DFT results

Crystal; Symmetry; Theory; Remark; Formation energy [eV per atom]
Zn₃SeTe₂; P6₃mc; HSE06; -; -0.67
SnNi₂Zr; P6₃/mmc; r2SCAN; -; -0.53
Ga₃FeNb₂; P6₃/mmc; PBEsol; -; -0.35
InZnSr₃; Cmcm; vdW-DF; doubtful: it includes the strain energy of another functional's geometry; -0.36
D019 Ir₃Mo; -; LDA; doubtful: it includes the strain energy of another functional's geometry; -0.34
γ-zirconium monohydride; P4₂/mmc; r2SCAN; -; -0.50
Hf2Ti4PdSb; Pm; PET-OMat-S (machine-learned potential); -; -0.32
SnZr₂; P6₃/mmc; r2SCAN+D3(BJ)-ATM; -; -0.57
Al₇Au₂Y₃; R3̄m; PBEsol; -; -0.62
Pt₃RhV₂; Pmm2; r2SCAN+SOC; -; -0.53
Al₂Cs₂P₂S; C2/m; HSE06; -; -0.89
NaCl-type yttrium monosulfide; -; HSE06; doubtful: it includes the strain energy of another functional's geometry; -2.21